We ran sX-LDA on NaAg₃C₄N₄S₄ (P1, triclinic) and found that its calculated smallest direct gap is 3.880 eV.